r2SCAN+rVV10 run on threefold-coordinated Ga with a dangling bond, bonded to two As and one O, near the interface of Al2O3 on the Ga-terminated GaAs(001) surface, 0.8 Å into the GaAs from interface 1, the upper cation-terminated (001) face of GaAs against Al2O3, total charge 0, reaction: among the atoms of Ga-H + HF, a step that breaks Ga-H, Al-O, Al-O, O-Al and F-H and forms Ga-O, O-Al, O-Al, Al-F, Al-F, Al-O, Al-O and H-H (remark: one path at one site in one model; the start is hardly a minimum; the products have a lower arrangement; not checked against measurements) finished: energy of reaction (final minus initial state) = -1.38 eV
RPBE run on an O vacancy near the interface of GeO2 on Ge(001), 0.6 Å into the amorphous GeO2 from interface 1, total charge 0, reaction: among the atoms of Ge-Ge + HCl, a step that breaks Ge-Ge and O-H and forms Ge-Cl, Ge-O, Ge-H and Ge-O (remark: one path at one site in one model; may include a change elsewhere in the stack; not checked against measurements) finished: energy of reaction (final minus initial state) = -1.39 eV
HISS run on an O vacancy near the interface of Al2SiO5 on GaN(0001), 2.4 Å into the amorphous Al2SiO5 from interface 1, the Ga face, (0001), of GaN against Al2SiO5, total charge +1, reaction: among the atoms of Si-H-Si, a step that breaks O-Al, O-Si, O-Al and Si-H and forms O-H, Al-O and Si-Si (remark: one path at one site in one model; the products have a lower arrangement; not checked against measurements) finished: energy of reaction (final minus initial state) = 1.09 eV
HISS run on non-defective O atom near the interface of amorphous SiO2 on β-Ga2O3(-201), 1.4 Å into the amorphous SiO2 from interface 1, total charge +1, reaction: among the atoms of O-H, a step that breaks Ga-O and O-H and forms O-H (remark: one path at one site in one model; the products have a lower arrangement; not checked against measurements) finished: energy of reaction (final minus initial state) = 0.48 eV
RPBE run on near-interface Ga dangling bond with three N back-bonds at SiO2 on both polar faces of Al0.25Ga0.75N, 0.6 Å into the Al0.25Ga0.75N from interface 1, the metal face, (0001), of Al0.25Ga0.75N against SiO2, total charge 0, reaction: among the atoms of Ga-H + HF, a step that breaks Ga-H and O-H and forms Al-F, Ga-O, Ga-O and H-H (remark: one path at one site in one model; may include a change elsewhere in the stack; not checked against measurements) finished: energy of reaction (final minus initial state) = 0.34 eV
HSE run on O vacancy near the interface of SiO2 on polar GaN surfaces, 6.1 Å into the amorphous SiO2 from interface 1, the Ga face, (0001), of GaN against SiO2, total charge +1, reaction: Si-H-Si → Si-Si + H on a nearby anion (remark: one path at one site in one model; the products have a lower arrangement; not checked against measurements) finished: energy of reaction (final minus initial state) = 1.24 eV
r²SCAN run on intact Si-O bond near the interface of nitrided SiO2 on Si(001), 0.9 Å into the amorphous SiO2 from interface 1, total charge 0, reaction: among the atoms of Si-O + HF, a step that breaks F-H and forms Si-F and O-H (remark: one path at one site in one model; not checked against measurements) finished: energy of reaction (final minus initial state) = 1.02 eV
r²SCAN run on •Ge≡Ge3 defect near the Al2O3/Ge(001) interface, 0.7 Å into the Ge from interface 1, the upper (001) face of Ge against Al2O3, total charge 0, reaction: Ge-H + H′2 → Ge-H′ + HH′ (remark: one path at one site in one model; an end point may not be fully relaxed; the path dips below its start; not checked against measurements) finished: energy of reaction (final minus initial state) = 0.00 eV
HSE run on O vacancy close to the interface of polar 4H-SiC surfaces with nitrided SiO2, 2.3 Å into the amorphous SiO2 from interface 1, the Si face, (0001), of 4H-SiC against nitrided SiO2, total charge 0, reaction: among the atoms of Si-Si + HF, a step that breaks Si-Si and F-H and forms Si-H, Si-H and Si-F (remark: one path at one site in one model; not checked against measurements) finished: energy of reaction (final minus initial state) = 0.21 eV